* Pb4CdTe5 [C2/m, no. 12], aluminum-on-lead substitution (site 2 of 2), 1 out of 12: r²SCAN ΔE_sub 0.9 eV
* InAl3P3As [P1, no. 1], tin-on-aluminum substitution (site 2 of 3), 1 out of 12: MACE-MPA-0+D3(BJ) (machine-learned potential) ΔE_sub 0.9 eV
* Sc3Ni4Ge4 [Immm], Si substituting for Ge (9-fold site), 1 in 12: PET-OMat-S (machine-learned potential) ΔE_sub -0.1 eV
* PdPtNi2Ge2 [P4mm], Cu substituting for Pd, 1 in 4: r²SCAN+SOC ΔE_sub 1.3 eV
* ZnTa2N4 [I41/amd, no. 141], copper-on-zinc substitution, 1 out of 4: HSE06 (remark: doubtful: it includes the strain energy of another functional's geometry) ΔE_sub 2.6 eV
* WMo4Ge10 [Fmmm, no. 69], bismuth-on-germanium substitution (next to 5 Ge, 2 Mo and 3 W), 1 out of 30: optPBE-vdW (remark: doubtful: it includes the strain energy of another functional's geometry) ΔE_sub 2.2 eV
* InGa6P2As5 [Imm2, no. 44], aluminum-on-gallium substitution (site 5 of 6), 1 out of 12: PBEsol ΔE_sub -0.3 eV
* TeO3 [P6322, no. 182], niobium-on-tellurium substitution, 1 out of 12: PBEsol ΔE_sub -5.1 eV
* Sr2Au5Al5 [Pmmm, no. 47], gallium-on-aluminum substitution (next to 3 Al and 5 Au), 1 out of 10: TPSS (remark: doubtful: it includes the strain energy of another functional's geometry) ΔE_sub 0.1 eV
* Pb4SSe2Te [P2/m, no. 10], antimony-on-tellurium substitution, 1 out of 4: r²SCAN (remark: doubtful) ΔE_sub 1.5 eV
* Pb2OClI [C2/m, no. 12], fluorine-on-oxygen substitution, 1 out of 6: r²SCAN (remark: doubtful) ΔE_sub -0.2 eV
* HfIrRhSn [I-4m2, no. 119], tantalum-on-hafnium substitution, 1 out of 8: mBEEF (remark: doubtful: it includes the strain energy of another functional's geometry) ΔE_sub 1.6 eV
* In3AlAs2Sb2 [Pmm2, no. 25], silicon-on-arsenic substitution (next to 4 In), 1 out of 8: optPBE-vdW (remark: doubtful: it includes the strain energy of another functional's geometry) ΔE_sub 1.2 eV
* MgLaZn2In [I-4m2, no. 119], germanium-on-indium substitution, 1 out of 5: r²SCAN ΔE_sub 0.0 eV
* Ni2SiO4 [Fd-3m], Sc substituting for Ni, 1 in 16: BEEF-vdW (remark: doubtful: it includes the strain energy of another functional's geometry) ΔE_sub -5.9 eV
* In3N2As [P3m1, no. 156], phosphorus-on-arsenic substitution (site 2 of 2), 1 out of 6: MACE-MPA-0 (machine-learned potential) ΔE_sub -0.2 eV
* CaMgIn [I4/mmm, no. 139], zinc-on-magnesium substitution, 1 out of 10: SevenNet-0 (machine-learned potential) ΔE_sub 0.1 eV
* Pt2Al3 [P-3m1, no. 164], iron-on-aluminum substitution (6-fold site), 1 out of 18: PBEsol ΔE_sub 2.1 eV
* full-Heusler NbNi2Sn, gallium-on-tin substitution, 1 out of 8: optPBE-vdW (remark: doubtful: it includes the strain energy of another functional's geometry) ΔE_sub -0.8 eV
* chalcopyrite MgSiAs2 [I-42d, no. 122], calcium-on-magnesium substitution, 1 out of 16: r²SCAN ΔE_sub -0.4 eV
* CaSiN2 [I-42d, no. 122], bismuth-on-silicon substitution, 1 out of 16: PBEsol ΔE_sub 7.0 eV
* Fe3Ni13 [P-6m2], Au substituting for Ni (next to 12 Ni), 1 in 39: optB88-vdW (remark: doubtful: it includes the strain energy of another functional's geometry) ΔE_sub 0.5 eV
* δ′-Ti2N [I41/amd], Mo substituting for Ti, 1 in 20: SevenNet-0 (machine-learned potential) ΔE_sub 1.1 eV
* LiVSe2 [R3m, no. 160], tin-on-vanadium substitution, 1 out of 7: HSE06 (remark: doubtful: it includes the strain energy of another functional's geometry) ΔE_sub -2.1 eV
* Fe2TlSnO6 [R3, no. 146], cobalt-on-iron substitution (site 2 of 2), 1 out of 8: r²SCAN (remark: doubtful: the cells may differ in a second way, such as a distortion that only some of them made, so their differences needn't come from the stated change) ΔE_sub 0.5 eV
* TiZrCN [R3m, no. 160], fluorine-on-nitrogen substitution, 1 out of 7: BLYP (remark: doubtful: it includes the strain energy of another functional's geometry) ΔE_sub -1.0 eV
* Zr5ZnSb3 [P63/mcm, no. 193], cadmium-on-zinc substitution, 1 out of 4: PET-OMat-S (machine-learned potential) ΔE_sub 1.0 eV
* Cu2GeS3 [Imm2, no. 44], silicon-on-germanium substitution, 1 out of 5: LDA (remark: doubtful: it includes the strain energy of another functional's geometry) ΔE_sub -0.9 eV
* Ag2Cu2O3 [Fddd, no. 70], phosphorus-on-oxygen substitution (next to 4 Cu), 1 out of 12: SevenNet-l3i5 (machine-learned potential) ΔE_sub 2.1 eV
* Sc2ZnAl3 [R-3m, no. 166], hafnium-on-scandium substitution, 1 out of 8: r²SCAN+SOC (remark: doubtful: it includes the strain energy of another functional's geometry) ΔE_sub 0.2 eV
* Ta2WMoSe8 [P1, no. 1], antimony-on-selenium substitution (site 7 of 8), 1 out of 16: PET-MAD-S 1.6 (machine-learned potential) (remark: doubtful: it includes the strain energy of another functional's geometry) ΔE_sub 2.1 eV
* FeCl3 [P1], Zn substituting for Fe (site 1 of 2), 1 in 8: rVV10 ΔE_sub 0.3 eV